We ran r²SCAN on intermetallic CaLa3Al8 [P3m1] and found that its ρλ along the worst axis is 23.8 ×10⁻¹⁶ Ω m².